crystal & space group & method & mixing energy relative to CaTe and MgTe in the Fm-3m structure [meV atom⁻¹] \\
\hline
tetragonal Ca1 Mg1 Te2 & P4/mmm & PET-OMAD-S (machine-learned potential) & 43.04 \\